Computed values

1. fluorinated (110) face of rutile-phase SnO2 carrying 4.7 terminal and 4.7 bridging fluorine atoms per square nanometer, after exchange of 4.7 oxygen atoms per square nanometer for 2 F apiece, 1.29 nm² cell: r2SCAN+rVV10 (remark: a rebuilt layer, which a real surface needn't reach; from a provisional projection; sensitive to the slab's thickness) ⟨ICOHP⟩ of F–Sn bonds, added F bound to 1 Sn -6.23 eV, mean F-Sn bond order (ICOBI) for added F bonded to 1 Sn 0.63